Computed values

Within LAK on r2SCAN geometries, an O atom (bonded to 1 Ga and 2 Zn; 2.79 Å from the defect) at an O vacancy holding two H (charge 0; as two H on metals; the missing O was bonded to 1 Ga and 3 Zn; nearest metals Ga at 1.8 Å, Zn at 2.1 Å, Zn at 2.2 Å, Zn at 3.1 Å and Zn at 3.2 Å) in amorphous oxide of Ga and Zn in the atomic ratio 1:2 (remark: such values missed their lab check; a learned potential made the glass; includes a lasting rearrangement of the glass) is found to have a quadrupole coupling C_Q of ¹⁷O of 5.21 MHz.